Simulation summary

| Compound | Case | Method | Remark | Result |
|---|---|---|---|---|
| otherwise adsorbate-free GaSb(110) surface | reaction AsH3(g) + Cl* → AsH2* + HCl(g) (exchange with a surface group; the molecule's H atom bonds to the surface group's Cl atom, and the rest of the molecule stays on the surface) at a surface Ga atom, adjacent Sb-H group, surface supercell of 1.58 nm² | ωB97M-V//r2SCAN+rVV10 | not checked against measurements | activation barrier from the adsorbed state 0.85 eV; transition state energy with respect to the isolated reactants 0.01 eV; reverse reaction barrier relative to the adsorbed product state -0.05 eV; overall activation energy, largest rise from any state to a later one, with desorption included 1.38 eV |
| InP | Rh_In defect, spin magnetic moments of 2 and 3 μB in charge states 0 and -1, respectively | HISS | the spin is unsure; such barriers missed their lab check, and real ones can be far lower | height of the crossing point above the initial-state minimum in the configuration coordinate diagram, electron capture at q = 0 0.57 eV; non-radiative electron-capture barrier by Marcus theory, starting from charge state 0 0.58 eV; Marcus barrier for valence-band hole capture by the -1 charge state 0.28 eV |
| Ag substituted at the W position in non-crystalline W₂N | site-averaged | DFT-r2SCAN | not checked against measurements; a learned potential made the glass; only 2 sites gave a value; sites were chosen for an easy hop of the host's atom | defect-pair binding energy with a neighbouring V_W (positive: attractive, negative: repulsive) 0.26 eV |
| AlN | (Li_Al–Zn_Al) defect complex, charge 0, spin 3/2, about Cs symmetry, nucleus: Li with 4 N at 1.96 to 2.13 Å, part of the defect, 2.13 Å from the atom with the most spin | r2SCAN on HSE06 geometries | - | a_iso(⁷Li) -4.17 MHz; dipolar HFCC A_dip of ⁷Li (A∥ = A_iso + 2A_dip) -1.25 MHz; ⁷Li quadrupolar coupling constant CQ 0.17 MHz; spin-up minus spin-down electron count in the atom's Voronoi cell 0.098 electrons |